Simulation summary

Zn₈NbMn₃ (space group #156) (P = 10 GPa) was studied in DFT (PBEsol), where its magnetic moment equals 0.6 μB/atom.
Within TPSS, CoAgRu (space group #25) is found to have a magnetic moment of 0.7 μB/atom.
LuCr2AlO6 (space group R3) was studied in PBEsol+U, where its magnetic moment equals 0.6 μB/atom.
Within vdW-DF-cx+SOC, FeB₂ (space group #191) is found to have a magnetic moment of 0.2 μB/atom.
Within DFT (PBEsol), Fe₃VTa₂ (space group #194) is found to have a magnetic moment of 0.4 μB/atom.
Co₄Cr₃ (space group #139) was studied in optPBE-vdW, where its magnetic moment equals 1.0 μB/atom.
HgNi₇ (space group #225) was studied in r2SCAN meta-GGA (remark: doubtful), where its magnetic moment equals 0.5 μB/atom.
Within LDA+U, CeHI₂ (space group #160) is found to have a magnetic moment of 0.2 μB/atom.
Within BEEF-vdW, NiCo₄ (space group #71) (-0.8% (100) biaxial strain) is found to have a magnetic moment of 1.5 μB/atom.
Within optPBE-vdW, MnScGe (space group #189) is found to have a magnetic moment of 0.7 μB/atom.
Within WC, FeLa₂Te (space group #166) is found to have a magnetic moment of 0.3 μB/atom.
Ir₅CrSc₆ (space group #71) was studied in r2SCAN meta-GGA, where its magnetic moment equals 0.3 μB/atom.
Within DFT (PBEsol), Y2MnZrS6 (space group R3) (-0.8% biaxial strain in the (10-10) plane) is found to have a magnetic moment of 0.5 μB/atom.
Within rVV10, CmPd3 (space group Pm-3m) (+1.5% uniaxial strain along [110]) is found to have a magnetic moment of 0.0 μB/atom.
Within HSE06 hybrid DFT, Ni3Au (space group P63/mmc) (on the lattice of Ni3In) is found to have a magnetic moment of 0.7 μB/atom. When unstrained Ni0.75Au0.25 (alloy, Fm-3m) is measured, the saturation moment per atom is 0.32 μB (quenched solid solution, from saturation magnetisation extrapolated to 0 K).
Within r2SCAN meta-GGA, Co₃Pt₂Mn (space group #12) is found to have a magnetic moment of 1.8 μB/atom.
NiFe₇ (space group #47) (-2% (100) biaxial strain) was studied in DFT (PBEsol), where its magnetic moment equals 2.1 μB/atom.
Within r²SCAN+rVV10, Fe₂Al₂BaO₇ (space group #176) (P = 4.5 GPa) is found to have a magnetic moment of 0.8 μB/atom.
Within mBEEF, PtTbC₂ (space group #38) is found to have a magnetic moment of 1.4 μB/atom.
Within HSE06 hybrid DFT, GaNi₂Ru (space group #123) (at the lattice parameters of FeNi₂Ga) (remark: doubtful) is found to have a magnetic moment of 0.7 μB/atom.
Within DFT (PBEsol), Fe2PtCu8 (space group C2/m) is found to have a magnetic moment of 0.5 μB/atom.
Within DFT (PBEsol), PbFeTi (space group #63) is found to have a magnetic moment of 0.0 μB/atom.
ZnCo₅Fe₂ (space group #139) was studied in optPBE-vdW, where its magnetic moment equals 1.6 μB/atom.
Within HSE06 hybrid DFT, CmS₂ (space group #225) is found to have a magnetic moment of 2.0 μB/atom.